First-principles data

At the r²SCAN+rVV10 with HSE06 band edges level, InGaAs2(112) [zincblende (110)] covered by AlF3(10-14) shows a valence offset (film less substrate) of -7.33 eV and a conduction offset (film less substrate) of 2.86 eV.
At the r²SCAN+rVV10 with HSE06 band edges level, Fd-3m PrMg2(110) on R-3c AlF3(11-20) (remark: this method failed a lab check: a barrier's change between two metals on one substrate; 4f levels left out) shows an electron barrier of 2.08 eV and a hole barrier of 8.67 eV.
According to r²SCAN with HSE06 band edges, VPd2 on an AlGaN2(000-1) substrate (remark: this method failed its lab check) has an electron barrier of 2.35 eV and a hole barrier of 1.83 eV.
At the r²SCAN+rVV10 level, a Rh(111)/Ge2Sb2Te5(0001) junction shows a shortest distance across of 2.50 Å and an interface dipole of 0.70 eV.
At the r²SCAN+rVV10 with HSE06 band edges level, YTaO4(001) covered by Mg3P2O8(011) shows a valence offset (film less substrate) of 0.63 eV and a conduction offset (film less substrate) of 2.25 eV.
According to r²SCAN+rVV10 with HSE06 band edges, the Pt2Si(112)/cubic La2O3(110) interface (remark: this method failed a lab check: a barrier's change between two metals on one substrate) has an electron barrier of 2.62 eV and a hole barrier of 2.29 eV.
According to r²SCAN+rVV10, a GaS(0001)/LuNbO4(22-1) junction has a work of separation of 0.29 J/m², a shortest distance across of 2.35 Å and an interface dipole of 0.30 eV.
At the r²SCAN+rVV10 level, R-3m KLaS2(10-11) on Pnma Sr2Si(001) shows a work of separation of 0.66 J/m², a shortest distance across of 2.86 Å and an interface dipole of -0.12 eV.